First-principles data

| Crystal | Symmetry | System | Theory | Remark | Calculated band gap [eV] | experiment |
|---|---|---|---|---|---|---|
| chalcopyrite zinc tin arsenide | I-42d | -0.8% [001] uniaxial strain | M08-SO | - | 1.91 | unstrained ZnSnAs2 (chalcopyrite, I-42d): band gap 0.73 eV (300 K) |
| BiGaF6 | R-3 | +0.5% isotropic strain within the (11-20) plane | GLLB-SC | - | 7.54 | - |
| Na2LaO6I | R-3 | +2% biaxial strain in the (11-20) plane | AM05 | - | 2.58 | - |
| GdAg2Si2 | I4/mmm | - | GGA-PBEsol | - | 0.00 | - |
| Mg2ZnHg3Se3Te3 | Cm | - | GGA-PBEsol | doubtful: the gap is so narrow that the bands may be crossed or inverted | 0.02 | - |
| nickel perrhenate | P-3m1 | +3% isotropic strain within the (0001) plane | HSE | - | 5.02 | - |
| Lu3SnC | Pm-3m | - | GGA-PBEsol | - | 0.00 | - |
| scheelite SrWO4 | I41/a | - | HSE | - | 6.07 | - |
| Rb2LiIrBr6 | P-3m1 | - | HSE | - | 3.15 | - |
| ordered HgSe0.2Te0.8 | Imm2 | - | LAK | - | 0.00 | - |
| ScGaCO | R-3m | - | optB88-vdW | - | 0.61 | - |
| Zr2Sn2PtS10 | P-3m1 | external pressure of 0.5 GPa | HSE06+D3(BJ) | - | 1.00 | - |
| ordered MgSe0.5Te0.5 | P3m1 | -1.5% isotropic strain within the (0001) plane | B1WC | - | 2.56 | - |
| In2GaBSbP3 | Pmm2 | - | HSE | - | 0.97 | - |
| Mg4SbPN6 | Cm | - | rVV10 | - | 2.16 | - |
| GaSeS | Pmna | - | LDA | - | 1.26 | - |
| AgInSe2 | R3m | - | HISS | - | 0.00 | AgInSe2 (chalcopyrite, I-42d): band gap 1.24 eV (direct) |
| CsYHgF6 | P312 | - | HSE12+SOC | - | 5.91 | - |
| Ti2CuAl3 | Pm | - | HSE | - | 0.00 | - |
| SrMg2As2 | C2/m | - | GLLB-SC | - | 2.72 | - |
| aluminum sulfide | Imm2 | - | r²SCAN | - | 2.46 | Al2S3 (α, P61): band gap 4.1 eV (300 K) |
| ordered Cs0.5K0.5AlPb | P4mm | with the lattice vectors of CsKIn2Pb2 | SCAN+rVV10 | - | 0.00 | - |
| GdCo2IrPt2 | Imma | - | r²SCAN | - | 0.00 | - |
| Sc2AsBi | P63/mmc | external pressure of 1.5 GPa | TM | - | 0.00 | - |